Simulation summary

rhombohedral YSc₂S (R3m, No. 160)
functional: r²SCAN
unscreened intraband plasma energy: 1.85 eV
smallest principal Drude plasma energy ħω_p: 1.61 eV
lowest plasmon energy: 12.47 eV
−ε1/ε2 at 633 nm: 0.22
solar absorptance of an opaque sample: 46 %
visible light transmittance of a 10 nm film: 32 %

tetragonal PdAl₄Si (I4₁/amd, No. 141)
functional: r²SCAN
unscreened intraband plasma energy: 3.96 eV
lowest plasmon energy: 16.38 eV
solar absorptance of an opaque sample: 41 %
visible light transmittance of a 10 nm film: 10 %
width of the hyperbolic frequency range: 0.00 eV
interband ε2 averaged over 800–2500 nm: 24

SrMgRh (P4/nmm)
functional: r²SCAN
unscreened intraband plasma energy: 3.79 eV
smallest principal Drude plasma energy ħω_p: 2.86 eV
lowest plasmon energy: 6.44 eV
−ε1/ε2 at 633 nm: 0.21
solar absorptance of an opaque sample: 41 %
visible light transmittance of a 10 nm film: 30 %

orthorhombic Sc₂Pt₂Si₃ (Cmcm, No. 63)
functional: r²SCAN
unscreened intraband plasma energy: 2.54 eV
smallest principal Drude plasma energy ħω_p: 1.90 eV
lowest plasmon energy: 18.59 eV
solar absorptance of an opaque sample: 50 %
visible light transmittance of a 10 nm film: 24 %
width of the hyperbolic frequency range: 0.00 eV

tetragonal Sr₂Mg₄Ag₃Zn (P4̄m2, No. 115)
functional: r²SCAN
unscreened intraband plasma energy: 5.00 eV
smallest principal Drude plasma energy ħω_p: 4.16 eV
lowest plasmon energy: 8.59 eV
−ε1/ε2 at 633 nm: 2.4
solar absorptance of an opaque sample: 18 %
visible light transmittance of a 10 nm film: 44 %

rhombohedral RbYbS₂ (R3̄m, No. 166)
functional: r2SCAN+rVV10
unscreened intraband plasma energy: 0.66 eV
lowest plasmon energy: 11.91 eV
solar absorptance of an opaque sample: 84 %
visible light transmittance of a 10 nm film: 91 %
interband ε2 averaged over 800–2500 nm: 2.2

tetragonal CrRh₂Au (P4/mmm, No. 123)
functional: r²SCAN
unscreened intraband plasma energy: 5.19 eV
smallest principal Drude plasma energy ħω_p: 3.40 eV
lowest plasmon energy: 10.26 eV
−ε1/ε2 at 633 nm: 0.49
solar absorptance of an opaque sample: 28 %
visible light transmittance of a 10 nm film: 14 %

orthorhombic YMgB₁₄ (Imma, No. 74)
functional: r²SCAN
unscreened intraband plasma energy: 2.64 eV
smallest principal Drude plasma energy ħω_p: 1.83 eV
solar absorptance of an opaque sample: 69 %
visible light transmittance of a 10 nm film: 69 %
width of the hyperbolic frequency range: 0.00 eV
interband ε2 averaged over 800–2500 nm: 8.5

tetragonal ordered CaCu₂Sn₀.₅Ge₁.₅ (P4̄m2, No. 115)
functional: r²SCAN
unscreened intraband plasma energy: 5.69 eV
smallest principal Drude plasma energy ħω_p: 5.22 eV
lowest plasmon energy: 14.15 eV
−ε1/ε2 at 633 nm: 0.96
solar absorptance of an opaque sample: 36 %
visible light transmittance of a 10 nm film: 51 %

tetragonal Mg₂ZnGa (P4/mmm, No. 123)
functional: r²SCAN
unscreened intraband plasma energy: 9.19 eV
smallest principal Drude plasma energy ħω_p: 9.04 eV
lowest plasmon energy: 12.66 eV
−ε1/ε2 at 633 nm: 1.6
solar absorptance of an opaque sample: 16 %
visible light transmittance of a 10 nm film: 19 %

orthorhombic NbPdPt (Imm2, No. 44)
functional: r²SCAN
unscreened intraband plasma energy: 6.15 eV
smallest principal Drude plasma energy ħω_p: 4.07 eV
lowest plasmon energy: 11.97 eV
solar absorptance of an opaque sample: 40 %
visible light transmittance of a 10 nm film: 19 %
width of the hyperbolic frequency range: 0.00 eV

rhombohedral Mg₂Pt₃Ga (R3̄m, No. 166)
functional: r²SCAN
unscreened intraband plasma energy: 4.20 eV
smallest principal Drude plasma energy ħω_p: 3.44 eV
lowest plasmon energy: 14.35 eV
−ε1/ε2 at 633 nm: 0.21
solar absorptance of an opaque sample: 39 %
visible light transmittance of a 10 nm film: 22 %

hexagonal Sc₃Pd₃Al₂ (P6₃/mcm, No. 193)
functional: r²SCAN
unscreened intraband plasma energy: 3.56 eV
smallest principal Drude plasma energy ħω_p: 3.05 eV
lowest plasmon energy: 13.21 eV
−ε1/ε2 at 633 nm: 0.31
solar absorptance of an opaque sample: 40 %
visible light transmittance of a 10 nm film: 30 %

monoclinic Sc₂NbC₂ (C2/c, No. 15)
functional: r²SCAN
unscreened intraband plasma energy: 2.75 eV
smallest principal Drude plasma energy ħω_p: 2.21 eV
lowest plasmon energy: 15.99 eV
solar absorptance of an opaque sample: 55 %
visible light transmittance of a 10 nm film: 41 %
width of the hyperbolic frequency range: 0.00 eV

orthorhombic Y₄PtAu₃ (Pmm2, No. 25)
functional: r²SCAN
unscreened intraband plasma energy: 3.91 eV
smallest principal Drude plasma energy ħω_p: 3.08 eV
lowest plasmon energy: 12.32 eV
−ε1/ε2 at 633 nm: 0.66
solar absorptance of an opaque sample: 38 %
visible light transmittance of a 10 nm film: 40 %

rhombohedral Sc₈GeP₃Te₄ (R3̄m, No. 166)
functional: r²SCAN
unscreened intraband plasma energy: 3.37 eV
smallest principal Drude plasma energy ħω_p: 2.19 eV
lowest plasmon energy: 17.00 eV
solar absorptance of an opaque sample: 61 %
visible light transmittance of a 10 nm film: 41 %
width of the hyperbolic frequency range: 0.25 eV

orthorhombic Er₂Ni₃Si₅ (Ibam, No. 72)
functional: r²SCAN
unscreened intraband plasma energy: 3.39 eV
smallest principal Drude plasma energy ħω_p: 2.74 eV
lowest plasmon energy: 18.35 eV
solar absorptance of an opaque sample: 45 %
visible light transmittance of a 10 nm film: 25 %
width of the hyperbolic frequency range: 0.00 eV

Zr3SnS (Pnma)
functional: r²SCAN
unscreened intraband plasma energy: 2.13 eV
smallest principal Drude plasma energy ħω_p: 1.89 eV
lowest plasmon energy: 17.64 eV
−ε1/ε2 at 633 nm: 0.02
solar absorptance of an opaque sample: 44 %
visible light transmittance of a 10 nm film: 26 %

Ti4CuAu3 (P4mm)
functional: r²SCAN
unscreened intraband plasma energy: 3.49 eV
smallest principal Drude plasma energy ħω_p: 2.74 eV
lowest plasmon energy: 13.10 eV
solar absorptance of an opaque sample: 44 %
visible light transmittance of a 10 nm film: 18 %
width of the hyperbolic frequency range: 0.00 eV

hexagonal Sc₄AlC₂S (P6̄m2, No. 187)
functional: r²SCAN
unscreened intraband plasma energy: 3.16 eV
smallest principal Drude plasma energy ħω_p: 0.15 eV
lowest plasmon energy: 7.04 eV
solar absorptance of an opaque sample: 57 %
visible light transmittance of a 10 nm film: 37 %
width of the hyperbolic frequency range: 0.29 eV

orthorhombic Fe₃Ni₄ (Immm, No. 71)
functional: r²SCAN
unscreened intraband plasma energy: 6.66 eV
smallest principal Drude plasma energy ħω_p: 6.13 eV
lowest plasmon energy: 11.89 eV
−ε1/ε2 at 633 nm: 0.15
solar absorptance of an opaque sample: 34 %
visible light transmittance of a 10 nm film: 17 %

orthorhombic Mg₂PdSn (Pmmn, No. 59)
functional: r²SCAN
unscreened intraband plasma energy: 5.22 eV
smallest principal Drude plasma energy ħω_p: 4.13 eV
lowest plasmon energy: 13.82 eV
−ε1/ε2 at 633 nm: 0.45
solar absorptance of an opaque sample: 32 %
visible light transmittance of a 10 nm film: 18 %

LaPt2In5 (Immm)
functional: r²SCAN
unscreened intraband plasma energy: 4.58 eV
smallest principal Drude plasma energy ħω_p: 3.84 eV
lowest plasmon energy: 12.41 eV
−ε1/ε2 at 633 nm: 0.17
solar absorptance of an opaque sample: 38 %
visible light transmittance of a 10 nm film: 18 %

Zr5CP3 (P63/mcm)
functional: r²SCAN
unscreened intraband plasma energy: 2.64 eV
smallest principal Drude plasma energy ħω_p: 2.20 eV
lowest plasmon energy: 19.71 eV
−ε1/ε2 at 633 nm: 0.01
solar absorptance of an opaque sample: 43 %
visible light transmittance of a 10 nm film: 23 %

Pd2TiIn (P63/mmc)
functional: r²SCAN
unscreened intraband plasma energy: 3.35 eV
smallest principal Drude plasma energy ħω_p: 2.48 eV
lowest plasmon energy: 10.53 eV
threshold photon energy ħω_ib for interband absorption: 0.44 eV
−ε1/ε2 at 633 nm: 0.01
solar absorptance of an opaque sample: 44 %

orthorhombic Rh₂SiSb (Pmn2₁, No. 31)
functional: r²SCAN
unscreened intraband plasma energy: 3.68 eV
smallest principal Drude plasma energy ħω_p: 2.65 eV
lowest plasmon energy: 19.51 eV
solar absorptance of an opaque sample: 52 %
visible light transmittance of a 10 nm film: 23 %
width of the hyperbolic frequency range: 0.13 eV

Mn3ZnC (Pm-3m)
functional: r²SCAN
unscreened intraband plasma energy: 3.83 eV
lowest plasmon energy: 15.71 eV
solar absorptance of an opaque sample: 50 %
visible light transmittance of a 10 nm film: 25 %
interband ε2 averaged over 800–2500 nm: 18

hexagonal Zr₃Ru₂RhGa₃ (P6̄2m, No. 189)
functional: r²SCAN
unscreened intraband plasma energy: 3.31 eV
smallest principal Drude plasma energy ħω_p: 2.83 eV
lowest plasmon energy: 16.75 eV
solar absorptance of an opaque sample: 45 %
visible light transmittance of a 10 nm film: 19 %
width of the hyperbolic frequency range: 0.00 eV

orthorhombic LuNiGa (Pnma, No. 62)
functional: r²SCAN
unscreened intraband plasma energy: 3.86 eV
smallest principal Drude plasma energy ħω_p: 3.00 eV
lowest plasmon energy: 14.60 eV
−ε1/ε2 at 633 nm: 0.21
solar absorptance of an opaque sample: 39 %
visible light transmittance of a 10 nm film: 28 %

tetragonal ZrTaGe₂Sb₂ (P4mm, No. 99)
functional: r²SCAN
unscreened intraband plasma energy: 3.23 eV
smallest principal Drude plasma energy ħω_p: 1.64 eV
lowest plasmon energy: 18.11 eV
solar absorptance of an opaque sample: 51 %
visible light transmittance of a 10 nm film: 18 %
width of the hyperbolic frequency range: 0.00 eV

monoclinic Ca₃Pd₂Au₂ (C2/m, No. 12)
functional: r²SCAN
unscreened intraband plasma energy: 4.72 eV
smallest principal Drude plasma energy ħω_p: 4.12 eV
lowest plasmon energy: 8.70 eV
−ε1/ε2 at 633 nm: 0.86
solar absorptance of an opaque sample: 40 %
visible light transmittance of a 10 nm film: 51 %

hexagonal SrCuSi (P6₃/mmc, No. 194)
functional: r²SCAN
unscreened intraband plasma energy: 4.84 eV
smallest principal Drude plasma energy ħω_p: 0.99 eV
lowest plasmon energy: 3.16 eV
width of the transparent window on the high-energy side of the plasmon: 0.00 eV
−ε1/ε2 at 633 nm: 0.74
solar absorptance of an opaque sample: 39 %